At the vdW-DF2 level, SiH2Cl2 on the bare RuAl(110) surface (coverage 1.00 per nm², reacted: split into SiCl (on Ru), 2 × H (on Ru) and Cl (on Al and Ru), 2 Si-H and 1 Si-Cl bonds opened) (remark: the same calculation in r2SCAN+rVV10 missed its lab check; other products may be lower) shows an E_ads for reactive adsorption from the gas phase (negative if exothermic) of -2.37 eV.
According to PBEsol ΔSCF on r2SCAN+rVV10 geometries, a surface Si atom (bonded to 3 N, and to S of the adsorbate; 0.3 Å below the adsorbate-free surface's top heavy atom) beside intact adsorbed H2S on clean β-Si3N4(0001) surface (coverage 0.67 per nm²) (remark: its lab check passed, but had no case like this; the surface is metastable, as it has a lower form; at best metastable, as a reacted form is lower) has a Si 2p3/2 BE (vs. E_vac of the adsorbate-free surface, one-point calibration to experiment) of 106.93 eV and a silicon 2p3/2 core-electron binding energy shift (ΔCEBE) from the same level in the substrate of 0.21 eV.
At the ωB97M-V//ωB97X-D3(BJ) level, TaHCl⁺ → Cl⁺ + TaH in the gas phase (remark: not checked against measurements; includes a large, rough spin-orbit shift; a ground state's spin is unsure) shows a dissociation energy D_0 of 10.26 eV.
According to LC-ωPBE-D3(BJ)/SMD//B3LYP-D4, the aqueous cleavage of the Si-N bond of SiH2(NH2)-NHSiH3 (a cluster model of hydrogen-rich nitride or polysilazane) by water (helped by H3PO4) (3 further explicit waters, etchant at 1 mol/L, an alternative to the lowest path found, associative path) (remark: this method missed its lab check; rough, as a constrained structure stands in for a saddle; ωB97M-V's Si-N barriers are far below those from measured etch rates) has a Gibbs free energy barrier at 25 °C (largest rise from the reactants or any preceding minimum) of 34.4 kJ/mol.
At the DFT-r2SCAN level, As on Si's site next to interstitial H in alpha-quartz SiO2 (P3221) (charge 0, C1 symmetry, local vibrational mode: the 2nd highest of 4, in a phonon gap) shows a modal KE fraction (O neighbour, 0.97 Å from defect H) of 0.33, a kinetic energy fraction of the mode localized on a Si atom near the defect of 0.30, a fraction of the mode's kinetic energy localized on the defect's H atom of 0.26 and a polar angle θ of the displacement relative to c (defect H) of 66 deg.
According to LAK + Landauer transport, Cl substituting for Si at the (113) twin boundary in C54 TiSi2 (1.4 solute atoms per nm², with a the shortest axis and c the longest) (remark: the same calculation in r2SCAN missed its lab check on pure metals' clean boundaries; may not be converged) has a solute contribution to the specific grain boundary resistance of 0.39 fΩ m², a RA of 2.05 fΩ m², a mean electron reflectivity of 55.4 % and a Landauer conductance per unit area of 0.2698 ×10¹⁵ S/m².
At the ωB97M-V/SMD//B3LYP-D4 with 12 explicit outer waters level, [SnCl3(H2O)3]+ in aqueous media (octahedral, singlet) shows a total intrinsic atomic orbital (IAO) charge on the outer waters of 0.64 e.
According to B2GP-PLYP-D3(BJ)//ωB97X-D3(BJ), gaseous B(O)Me (name: methyloxoboron) (remark: not checked against measurements) has a vertical IE of 12.65 eV and an adiabatic ionization energy of 12.13 eV.
At the r2SCAN ΔSCF on r2SCAN+rVV10 geometries level, a surface O atom (bonded to O and 3 Zr; 2.5 Å below the adsorbate-free surface's top heavy atom; O-O 1.48 Å, O-Zr 2.21 to 2.28 Å) beside reacted F2 (split into 2 × F (on Zr)) on pristine monoclinic ZrO2(-111) (coverage 0.75 per nm²) (remark: its lab check passed, but had no case like this; other products may be lower; less sure, as electrons probably drifted into a level that the hole pulls down) shows an O 1s BE (vs. E_vac of the adsorbate-free surface, one-point calibration to experiment) of 537.69 eV, an oxygen 1s core-electron binding energy shift (ΔCEBE) from the same level in the substrate of 2.54 eV and an O 1s XPS shift due to final-state effects, measured from the substrate's own peak of 0.15 eV.
At the DFT-r2SCAN level, an O atom (neighbours In at 2.12 Å (which has 4 O), In at 2.19 Å (5 O), In at 2.26 Å (4 O), In at 2.46 Å (5 O); 2.33 Å from the defect) at an O vacancy (charge 0; the missing O was bonded to 4 In; nearest metals In at 1.5 Å, In at 2.1 Å, In at 2.2 Å, In at 2.6 Å and Zn at 3.7 Å) in amorphous indium gallium zinc oxide with an atomic ratio of In:Ga:Zn = 5:1:6 (remark: not checked against measurements; a learned potential made the glass; with the core hole its sign may differ) shows an O 1s XPS binding energy shift (initial-state approximation) referenced to the mean of all O sites in the defect-free film of 0.73 eV and an O 1s binding energy shift in the initial-state approximation, relative to the same atom without the defect of 0.70 eV.
At the ωB97M-V//ωB97X-D3(BJ) level, the gas-phase dissociative ionization e⁻ + SiCl(OMe)3 → Si(OMe)3⁺ + Cl + 2 e⁻ (remark: not checked against measurements) shows a 0 K thermochemical threshold energy of 11.21 eV.
At the DFT-r2SCAN level, a freestanding 0.75-nm-diameter nanowire oriented along the [111] direction of aluminum (Fm-3m, No. 225) (19 atoms per repeat) shows a proportion of bulk bonds up to 3.38 Å long missing from the unrelaxed as-cut structure of 37 % and a proportion of under-coordinated atoms in the unrelaxed, as-cut geometry of 95 %.
At the HSE06+rVV10 on r2SCAN+rVV10 geometries level, one Re atom on free-standing monolayer 1H-WSe2 with two Se vacancies, one in each face and as close as they can be (remark: the same calculation in r2SCAN+rVV10 missed its lab check; a second code binds it more weakly) shows a binding energy at the most stable site, relative to the free atom (positive = bound) of 4.38 eV and a penetration transition-state energy vs. free atom of -3.08 eV.
At the RPBE//r2SCAN+rVV10 level, the reconstructed fluorinated monoclinic HfO2(-111) surface bearing F, after replacement of 2.3 O atoms per nm² with 2 F each (1.31 nm² cell) (remark: a rebuilt layer, which a real surface needn't reach) shows a change in the vacuum level from the unmodified surface, with potentials aligned deep in the slab of -0.84 eV.
According to DFT-r2SCAN, an In atom (with a share of the trapped electrons; neighbours O at 2.09, 2.12 and 2.19 Å; nearest metal Ga at 2.48 Å; 2.64 Å from the defect) at interstitial H (charge -1; as a hydroxyl; nearest metals Ga at 2.3 Å, Ga at 2.4 Å, In at 2.6 Å, Ga at 2.8 Å and Ga at 3.0 Å) in amorphous In-Ga oxide (In:Ga = 1:5) (remark: such values missed their lab check, which had only other elements; a learned potential made the glass; metals trap two of the electrons, and in HSE06 such forms are almost never as stable as charge +1) has a ¹¹⁵In quadrupolar coupling constant C_Q of -399 MHz and a quadrupolar asymmetry parameter ηQ of 0.87.
At the ωB97M-V//ωB97X-D3(BJ) level, gaseous ZrFCl (name: chlorofluorozirconium) (remark: not checked against measurements; a ground state's spin is unsure) shows an adiabatic EA of 1.35 eV and an anion vertical detachment energy of 1.45 eV.
According to PBE0-D3(BJ)/SMD//B3LYP-D4, the aqueous cleavage of the Si-O bond of Si(OH)F2-OH by acid hydrolysis with H3O⁺ (3 further explicit waters, etchant at 1 mol/L, associative path) (remark: this method missed its lab check; probably too high, as the hydronium must stay beside the bond) has a Gibbs free energy barrier at 25 °C (largest rise from the reactants or any preceding minimum) of 61.5 kJ/mol and a common logarithm of the transition-state theory (TST) rate per bond per second in 1 molar etchant at 25 °C of 2.0.
According to DFT-r2SCAN, an O atom (neighbours Ga at 1.87 Å (which has 4 O), Zn at 2.01 Å (4 O), Ga at 2.15 Å (5 O), In at 2.22 Å (5 O)) in amorphous indium gallium zinc oxide with an atomic ratio of In:Ga:Zn = 1:1:2 (defect-free, quenched sample 3) (remark: not checked against measurements; a learned potential made the glass) has an O 1s XPS binding energy shift (initial-state approximation) referenced to the mean of all O sites in the defect-free film of 0.39 eV.
According to DFT-PBEsol, Li migration by the interstitial mechanism in Cu2O (Pn-3m) (path: the lowest for long-range travel, charge +1) (remark: not checked against measurements) has a migration barrier of 0.11 eV, a volume of migration, defined as +∂Em/∂p of 3.6 Å^3, a strain derivative of the migration barrier for biaxial strain in the (001) plane (tensile positive), minimum over orientations of -15 meV/%, a dE_m/dε for in-plane biaxial strain, (001) plane (ε > 0 in tension, max. over orientations) of 1 meV/%, a min. dE_m/dε over orientations (uniaxial stress ∥ [110], tensile ε > 0) of -30 meV/% and a maximum strain derivative of the migration barrier over orientations, uniaxial stress along [110] (tensile strain positive) of 25 meV/%.
According to LAK ΔSCF on r2SCAN geometries, an O atom (neighbours In at 2.07 Å (which has 4 O), In at 2.16 Å (5 O), In at 2.18 Å (6 O); 3.63 Å from the defect) at an O vacancy holding two H (charge 0; as two H on metals; the missing O was bonded to 2 Ga and 2 Zn; nearest metals Ga at 1.8 Å, Zn at 2.1 Å, Ga at 2.7 Å, Zn at 2.7 Å and Zn at 3.6 Å) in amorphous InGaZnO4 of low density (5.24 g/cm³) (remark: not checked against measurements; a learned potential made the glass; includes a lasting rearrangement of the glass) has an O 1s core-level binding energy shift relative to the O average in the defect-free film of -0.90 eV.
At the harmonic transition-state theory on RPBE//rev-vdW-DF2 level, the reaction Al(C2H5)2(acac)* → Al(C2H5)(acac)* + C2H5* on Al/Ni-terminated NiAl(110) (acac: acetylacetonate) shows a 300 °C reverse rate constant per site at unit coverages, log10(k/s⁻¹) of -9.1 and a log10 of the reaction probability per gas-surface collision at 300 °C of -29.7.
According to RPBE//rev-vdW-DF2, bond scission in MoO(OH)Cl2* to give MoOCl2* and OH* on a β-Mo2N(001) slab terminated by Mo and N atoms (remark: this method puts whole depositions too far uphill) has an energy of reaction with all species adsorbed separately of 0.84 eV.
According to HSE06 on r2SCAN geometries, a hydroxyl's H at an O vacancy holding two H (charge +2) in amorphous indium gallium zinc oxide with an atomic ratio of In:Ga:Zn = 1:2:1 (remark: such values missed their lab check, which had only other elements; a learned potential made the glass; some sites include a lasting rearrangement of the glass) has a mean magnitude of the ²H quadrupolar coupling constant C_Q over 4 sites of 0.230 MHz, a magnitude of the ²H NQCC C_Q, lowest of 4 sites of 0.137 MHz, a max. absolute ²H QCC (C_Q, 4 sites) of 0.307 MHz and a standard deviation (1σ) of the magnitude of the ²H quadrupolar coupling constant C_Q over 4 sites of 0.080 MHz.
According to scalar-relativistic MP2, the F–Ga pair (neutral atoms, isolated) (lowest electronic state found, head-on collision, by centre-of-mass energy) (remark: not checked against measurements) has a minimum approach distance at an energy of 1 eV of 1.288 Å, a minimum approach distance at an energy of 3 eV of 1.251 Å, a minimum approach distance at an energy of 10 eV of 1.161 Å, a minimum approach distance at an energy of 30 eV of 1.022 Å, a minimum approach distance at an energy of 100 eV of 0.821 Å and a minimum approach distance at an energy of 300 eV of 0.604 Å.
According to r2SCAN+rVV10, Si2H6 adsorbed on bare Ge(100), with buckled dimers (p(2×2)) (coverage 0.78 per nm², intact) (remark: at best metastable, as a reacted form is lower in r2SCAN+rVV10) has a vacuum energy level shift on adsorption of -0.34 eV.
At the r2SCAN-D4//ωB97X-D3(BJ) level, the gas-phase ion-pair formation e⁻ + In(allyl)Me2 → In(allyl)Me⁺ + CH3⁻ + e⁻ (remark: not checked against measurements) shows a 0 K thermochemical threshold energy of 8.48 eV.
At the r2SCAN-D4//ωB97X-D3(BJ) level, the gas-phase ion-pair formation e⁻ + tBuNH2 → CH3C(CH2)(CH3)NH2⁺ (rearranged) + H⁻ + e⁻ (parent molecule: tert-butylamine) (remark: not checked against measurements) shows a 0 K thermochemical threshold energy of 8.36 eV.
According to B2GP-PLYP-D3(BJ)//ωB97X-D3(BJ), neutral THF loss from gaseous TaCl5(thf) upon electron attachment to give TaCl5⁻ (thf: tetrahydrofuran) (remark: not checked against measurements) has a 0 K thermochemical threshold energy of -1.23 eV.
According to r2SCAN+rVV10, wurtzite BeO with 25% Mg on the cation sublattice (stress-free, one quasi-random Be36Mg12O48 cell) has an average Bader charge per Be atom of 1.76 e, an average Bader charge per Mg atom of 1.73 e and an average Bader charge per O atom of -1.75 e.
At the rev-vdW-DF2 level, cyclo[SiSiSi](ads) on Mo(321) (remark: this method missed its lab check; an adsorbate's atoms are at most weakly bonded to each other) shows a formation energy with SiH4(g) and H2(g) as reference states of -3.62 eV.
According to r2SCAN+rVV10, the reaction Hf(NMe2)4 → C8H23HfN4* + H* (by C-H scission; Hf(NMe2)4 = tetrakis(dimethylamido)hafnium) at a full inhibitor layer of benzotriazole (bound by benzotriazole → C6H5N3*; 1.9 per nm²), less one molecule per cell, on clean ruthenium (0001) surface (1.57 nm² cell) has a C–H distance of the forming or breaking bond in the activated complex of 1.50 Å, a H–Ru distance of the forming or breaking bond in the activated complex of 1.71 Å and a C–Ru distance of the forming or breaking bond in the activated complex of 2.31 Å.
According to PW6B95-D3(BJ)//ωB97X-D3(BJ), the gas-phase oxidative addition IrCp(CO) + SiH2Cl2 → Ir(SiH2Cl)CpCl(CO) (remark: the same calculation in ωB97M-V missed its lab check on activation energies; a lower saddle may exist; strong spin-orbit coupling is left out) has an enthalpy barrier at 298 K with respect to the free reactants on the triplet potential energy surface of 14.2 kJ/mol.